When Be$_{2}$Ge$_{2}$PAs$_{3}$ [C2, #5] is calculated with GGA-PBEsol, the calculated largest energy gap near the Fermi level is 0.545 eV and the calculated gap between the highest occupied and lowest unoccupied levels is 0.545 eV.
We ran GGA-PBEsol on a neutral native La interstitial (La$_{i}$) in AgLa$_{4}$Mg$_{3}$ [P4/mmm, #123] (calculated in a cell of 32 atoms) and found that its DOS within ~0.4 eV of E$_{F}$ is 0.968 states/eV per atom.
When SrCu2B2O6 [I4/mcm] is calculated with r²SCAN (remark: not the ground state), the largest local magnetic moment (spin contribution) is 0.671 μB.
We ran PBEsol+SOC on Au$_{2}$TiHf [C2/m, #12] and found that its DOS within ~0.4 eV of E$_{F}$ is 0.870 states/eV per atom, its largest local magnetic moment (spin contribution) is 0.888 μB and its maximum absolute local orbital moment is 0.008 μB.
When N substituting for As in In2AsSb [P4/nmm] (1 in 8) is calculated with HSE06, the energy of substitution is 2.28 eV.
We ran LDA on CoAgCs$_{2}$I$_{2}$Cl$_{4}$ [C2/m, #12] (remark: doubtful: it includes the strain energy of another functional's geometry) and found that its mixing energy relative to Cs$_{2}$AgCoCl$_{6}$ and Cs$_{2}$AgCoI$_{6}$ in the P$\bar{3}$m1 structure is 2.164 meV/atom.
When a (10$\bar{1}$0)-oriented surface of Co$_{3}$Y$_{2}$Ge [P6$_{3}$/mmc, #194] (13.4 Å thick layer) is calculated with HSE12s, the DOS within ~0.2 eV of E$_{F}$ is 0.277 states/eV per atom and the spin polarization near the Fermi level is 22.65 %.
When Sn substituting for In in Sc3In [Pm-3m] (1 in 8) is calculated with TPSS (remark: doubtful: it includes the strain energy of another functional's geometry), the energy of substitution is -0.66 eV.
We ran HSE06 on the (100) surface of MnFe8 [I4/mmm] (8.4 Å film) (remark: doubtful) and found that its work function is 3.63 eV.
We ran HSE12 on substitutional N on the C site (N$_{C}$) (next to 3 Ta and 3 W) in Mo$_{2}$WTaC$_{4}$ [P3m1, #156] (1 of 16 replaced) and found that its DOS within ~0.4 eV of E$_{F}$ is 0.211 states/eV per atom.
When ZnHgS$_{2}$ [Pmn2$_{1}$, #31] is calculated with Stillinger-Weber (force field) (remark: without LO-TO splitting), the highest-frequency Γ mode without LO–TO splitting is 451 cm⁻¹.
When substitutional P on the Se site (P$_{Se}$) (3-fold site) in Sb$_{3}$Se$_{4}$ [R$\bar{3}$m, #166] (1 of 16 replaced) is calculated with HSE06+D3(BJ), the DOS within ~0.4 eV of E$_{F}$ is 0.330 states/eV per atom.